{"formula": "otherwise clean InN(10-10)", "case": "reaction Al(CH3)2* → AlCH3* + CH3* (decomposition of an adsorbed fragment; the group's CH3 moves to a surface In atom that is three or more bonds from its site, and its Al atom bonds to a surface N atom that is two bonds from its site) at two bonded surface atoms (In-H and N-Al(CH3)2), 1.61 nm² cell", "xc": "r2SCAN+rVV10", "zero-point correction to the activation barrier (from an intermediate) [eV]": 0.01}
{"formula": "the reaction Mo(cyclo[CCHCHCHCH])(Cp)* → Mo(Cp)* + cyclo[CCHCHCHCH]* on Mo/N-terminated β-Mo2N(001)", "xc": "rev-vdW-DF2", "remark": "this method missed its lab check; an adsorbate's ring lies on the surface, and has nearly left its metal; the saddle has no imaginary mode on a rigid slab; the barrier may be too low, as DFT didn't follow the whole path; the barrier may be far too high, as the path may not begin at the reactant's lowest pose", "activation barrier from the adsorbed reactant [eV]": 1.31}